The reaction O-Fe(iPr-amd)* + NH3 → O-Fe(NH2)* + HiPr-amd (co-reactant's ligand exchange; following O-H* + Fe(iPr-amd)2 → O-Fe(iPr-amd)* + HiPr-amd; the grafted Fe is bonded to one O and one OH of the surface; iPr-amd = N,N'-diisopropylacetamidinato) on silanol-terminated SiO₂(101) in the α-cristobalite structure, αOH = 4.9 OH/nm² (single silanols only) (cell cross-section 1.63 nm² parallel to the surface) was studied in rev-vdW-DF2//r²SCAN+rVV10 (remark: not checked against measurements), where its adsorption energy before reaction, E(adsorbed) − E(separated) equals -0.83 eV, its net reaction energy including product desorption, from separated reactants to separated products equals 0.95 eV, its ΔE_rxn from the separated reactants to the separated products, at the most favourable site found equals 0.69 eV, its pre-desorption reaction energy, from separated reactants to adsorbed products equals -0.33 eV and its product desorption energy equals 1.28 eV.

Within RPBE//r²SCAN+rVV10, the etch step I2(g) → I (on a further Si) + I (on a further Si), with the surface's Si-Si parted, and Si-H formed (the first reaction of I2 near the Si-Si back bond of (*Si)(*SiH)2SiI) on Si(110) surface with each topmost Si atom bonded to one H atom (computational cell spanning 1.25 nm² in the surface plane) (remark: not checked against measurements) is found to have an E_ads = E(surface + reactant) − E(surface) − E(reactant) of -0.02 eV and a reaction energy from separated reactants to product of 1.56 eV.